DFT results

According to HSE06 with spin–orbit coupling, CuHgInTe3 (space group Cm) has an undoped electrical conductivity over relaxation time at 300 K of 0.0011 ×10¹⁸ per Ω m s, an undoped electrical conductivity over relaxation time at 600 K of 0.082 ×10¹⁸ per Ω m s and an undoped electrical conductivity over relaxation time at 900 K of 0.42 ×10¹⁸ per Ω m s.
According to r2SCAN+rVV10, InSbTe3 (space group P21/m) has a mean phonon frequency ⟨ω⟩ for In atoms of 91 1/cm, a mean phonon frequency ⟨ω⟩ for Sb atoms of 96 1/cm and a mean phonon frequency ⟨ω⟩ for Te atoms of 91 1/cm.